DFT results

When a surface O atom (bonded to H and 2 Hf; donating an H bond to O; 0.3 Å below the adsorbate-free surface's top heavy atom) beside the adsorbed product of the step O-H* + (O)2HfCl2* → (O)3HfCl* + HCl (earlier: HfCl4 binds at O-H and loses Cl as HCl, then the grafted group loses Cl as HCl to another O-H) on hydroxylated monoclinic HfO2(001), with 7.6 bridging OH per nm² (coverage 0.95 per nm²) is calculated with r²SCAN on r²SCAN+rVV10 geometries (remark: the product may have lower forms), the Bader charge of O (ground state) is -1.34 e and the Bader charge of O (with the core hole, counting its charge) is -0.82 e.